Simulation summary

formula	symmetry	case	theory	remark	calculated band-gap energy [eV]
IrCaB	C2/m, monoclinic	(100) face, film thickness 3.5 Å	DFT-PBEsol	-	0.0
Y3Cu2Zn4	C2/m	-	WC	-	0.0
Co2RhIrZr4	Amm2, orthorhombic	-	rVV10	-	0.0
MnTeMoO6	P21212, orthorhombic	freestanding sheet, 2 ML	rVV10	not the ground state	0.9